Simulation summary

The etch step (*Ge)(*GeF)GeF2 + H2O(g) → (*Ge)GeF2(OH) + *GeHF (H2O breaking the Ge-Ge chain bond; once the site has reacted with 1 F2) on (110) surface of germanium with every outermost atom terminated by a single fluorine atom (1.36 nm² cell) was studied in HSE06-D3(BJ)//r²SCAN+rVV10 (remark: r2SCAN+rVV10 missed its lab check on barriers), where its activation energy from the adsorbed state equals 1.14 eV, its relative TS energy (separated reactants = 0) equals 0.52 eV and its reverse barrier equals 0.83 eV.

A substitutional lithium impurity at the gallium site paired with a substitutional indium impurity at the gallium site in gallium(III) nitride (GaN) (charge 0, spin 1, about C1 symmetry, nucleus: In with 4 N at 2.09 to 2.12 Å, part of the defect, 3.81 Å from the atom with the most spin) was studied in DD-PBE0 on HSE06 geometries, where its quadrupolar coupling constant C_Q of ¹¹⁵In equals -76.2 MHz and its net spin within the atom's Voronoi cell equals 0.002 electrons.